DFT results

adsorbed NH₂N on Mo(110)
functional: rev-vdW-DF2
net Bader charge on the adsorbate: -0.82 e
work function change on adsorption (one adsorbate per 1.12 nm²): -0.62 eV
highest harmonic wavenumber of the adsorbate: 3405 cm-1

InGaZnO₄ in a low-density amorphous state at 5.53 g/cm³, O atom (bonded to 1 In, 1 Ga and 1 Zn; 2.81 Å from the defect) at an O vacancy (charge 0; the missing O was bonded to 1 In and 2 Ga; nearest metals Ga at 1.6 Å, In at 1.7 Å, Ga at 2.5 Å, Zn at 3.0 Å and Ga at 3.5 Å)
functional: r²SCAN
remark: not checked against measurements; a learned potential made the glass; with the core hole its sign may differ
initial-state O 1s binding-energy shift (relative to its element's mean in the defect-free film): -0.46 eV
initial-state O 1s binding-energy shift (relative to the same atom without the defect): -0.16 eV

wurtzite-phase Al₀.₆₇Sc₀.₃₃N(0001) layer between two copper (111) contacts held at the same potential, 8 cation planes thick, ordered alloy with zigzag chains of the rarer cation, fcc Cu strained to fit the film, abrupt single-domain model
functional: LDA on r2SCAN+rVV10 geometries
remark: the same calculation in r2SCAN+rVV10 missed its lab check; includes any change in the interface's bonding
change in the electron barrier on polarization switching (pointing away from the electrode minus toward it): 0.29 eV

(101) surface of α-cristobalite SiO₂ with 4.9 Q³ silanols/nm², cell's unreacted O-H bonds (5, held in place) around the step O-SiH2I* + H2O → O-SiH2(OH)* + HI (earlier: SiH2I2 binds at O-H and loses I as HI), 1.6 nm² cell
functional: PBEsol Born charges
remark: not checked against measurements; the product may have lower forms; rough, from few k-points
summed infrared intensity of their stretches (after the step, field normal to the surface): 31 km/mol